Calculated properties

r²SCAN predicts that a neutral B interstitial defect (B_{i}) in LaScNi10 (Pmmm) (24-site supercell, all Δμ = 0 relative to the elemental phases) has a formation energy of 0.58 eV.

r²SCAN predicts that a neutral Cu interstitial defect (Cu_{i}) in ZnIrF6 (R-3) (32-site supercell, all Δμ = 0 relative to the elemental phases) (remark: doubtful) has a formation energy of 0.37 eV.

r2SCAN+rVV10 predicts that the neutral O vacancy (VO) (site 2 of 4) in MgZn6O7 (Imm2) (28-site supercell, all Δμ = 0 relative to the elemental phases) has a formation energy of 4.67 eV.

WC predicts that the neutral Si vacancy (VSi) (site 5 of 6) in ordered Sn0.1Ge0.3Si0.6 (Cm) (30-site supercell, all Δμ = 0 relative to the elemental phases) (remark: doubtful: it includes the strain energy of another functional's geometry) has a formation energy of 1.78 eV.

rev-vdW-DF2 gives a neutral Ag vacancy (next to 4 Ag and 8 Au) in Au7Ag5 (C2/m) (36-atom cell, Au-rich) (remark: doubtful: it includes the strain energy of another functional's geometry) a formation energy of 0.79 eV.

HSE06 predicts that neutral Sn on the In site (SnIn) (site 1 of 2) in YIn2SnSe4 (P2/m) (32-site supercell, all Δμ = 0 relative to the elemental phases) (remark: doubtful: it includes the strain energy of another functional's geometry) has a formation energy of -0.09 eV.

PET-MAD-S 1.6 (machine-learned potential) predicts that the neutral Ir vacancy (VIr) in Ca2IrAgC (P4/mmm) (30-site supercell, all Δμ = 0 relative to the elemental phases) has a formation energy of 3.76 eV.

mBEEF predicts that the neutral C vacancy (VC) (next to 1 Ta and 5 Ti) in Ti5Ta3C4 (Cm) (24-site supercell, all Δμ = 0 relative to the elemental phases) (remark: doubtful: it includes the strain energy of another functional's geometry) has a formation energy of 2.78 eV.